Computed values

Q: What does DFT (r2SCAN) give for AcRh [Pnma]?
A: The heat of formation is -0.67 eV/atom.

Task: estimate the DFT (r2SCAN) result for LiVO2 [No. 194].
Answer: heat of formation -2.59 eV/atom

Q: What does DFT (r2SCAN) give for Sc3V11C12 [No. 2]?
A: The heat of formation is -0.63 eV/atom.

Task: estimate the r2SCAN+rVV10 result for K3BiO [No. 11].
Answer: heat of formation -0.98 eV/atom

Task: estimate the r2SCAN+rVV10 result for Pt8Te7 [R3m].
Answer: heat of formation -0.23 eV/atom

Q: What does r2SCAN+rVV10 give for CsHf12Sb6P6Te3 [No. 157]?
A: The heat of formation is -1.04 eV/atom.

Q: What does r2SCAN+rVV10 give for Cr23RuO72 [No. 6]?
A: The heat of formation is -1.61 eV/atom.

Q: What does DFT (r2SCAN) give for Si5O4N4 [No. 26]?
A: The heat of formation is -2.10 eV/atom.

Task: estimate the DFT (r2SCAN) result for La2Pd12Au5 [No. 166].
Answer: heat of formation -0.40 eV/atom

Task: estimate the DFT-PBEsol result for TaNiP [No. 62].
Answer: heat of formation -0.87 eV/atom

Task: estimate the r2SCAN+rVV10 result for Tl2SnAs2O6 [P-3m1].
Answer: heat of formation -1.37 eV/atom

Q: What does DFT (r2SCAN) give for CoPd2 [P4/nmm]?
A: The heat of formation is 0.00 eV/atom.